DFT results

SiH2Br2* → SiHBr2* + H* on C49 TiSi2(021) (Si-terminated, a < c < b setting) by RPBE//rev-vdW-DF2 (remark: DFT didn't follow the whole path; the reactant is unbound in this method, so this means little) => activation barrier from the adsorbed reactant 0.41 eV
a-InZnO (In:Zn = 1:1), O atom (bonded to 2 In and 2 Zn; 3.11 Å from the defect) at an O vacancy (charge +2; the missing O was bonded to 1 In and 3 Zn; nearest metals Zn at 1.9 Å, In at 2.1 Å, Zn at 2.2 Å, Zn at 3.1 Å and Zn at 3.2 Å) by HSE06 on r2SCAN geometries (remark: such values missed their lab check; a learned potential made the glass) => quadrupole coupling C_Q of ¹⁷O -3.20 MHz
the reaction RuI* → Ru* + I* on Ru(0001) by harmonic transition-state theory on RPBE//rev-vdW-DF2 (remark: an earlier saddle may be higher) => log10 of the backward rate constant in s⁻¹ (300 °C, per site at unit coverages) 8.0
otherwise H-covered Ge(110), band of the twist of SiH2 bonded to Ge and Si (mixed with the rock of SiH3 bonded to Si; one mode per cell) at the reacting site after the step Si2H6(g) → Si2H5* + H* (at two bonded surface atoms (bare Ge and bare Ge)), 1.4 nm² cell by rev-vdW-DF2 (remark: the product may have lower forms) => harmonic wavenumber 670 cm-1
β-Si3N4, Ag at an interstitial site (Ag_i), spin magnetic moments of 0 and 1 μB in charge states -1 and -2, respectively by HISS (remark: one charge is never the lowest (negative U); this method missed its lab check) => transition level above valence band (-1/-2) 6.09 eV, transition level below conduction band (-1/-2) 0.53 eV
monoclinic Ga2O3, N at an interstitial site (N_i), total magnetization (μB): 2 for q = +1, 1 for q = 0, metastable minimum for q = +1 by HISS + one-dimensional multiphonon theory with HSE06 coupling (remark: the host also self-traps holes; such values missed their lab check badly, and real capture can be far faster) => direct multiphonon capture cross-section at 300 K (hole capture at charge 0) 1.7e-18 cm²
hydroxylated (0001) surface of α-Al2O3 (15.3 bridging OH per nm²) after OH-to-Br exchange of 5.1 per nm², reaction OH(surface) + 1/2 Br2(g) → Br(surface) + 1/2 O2(g) + 1/2 H2(g), lateral cell area of 1.37 nm² by RPBE//r2SCAN+rVV10 (remark: not checked against measurements; a rebuilt layer, which a real surface needn't reach) => mean reaction energy (from zero up to this coverage) 2.03 eV
Au adatom on free-standing 1H-WSe2 monolayer with a W monovacancy, adsorption site on approach from below by r2SCAN+rVV10 => Bader charge of Au -0.02 e, Hirshfeld moment of Au 0.02 μB, net spin moment 1 μB, shortest Au-Se distance 2.50 Å, shortest Au-W distance 2.99 Å